First-principles data

## tetragonal Pt2GeSi2 (space group I4/mmm)
MACE-MPA-0 (machine-learned potential) results
remark: doubtful: it relaxed to a cell whose proportions differ from the given one's by over 8%
ΔH_f: -0.33 eV/atom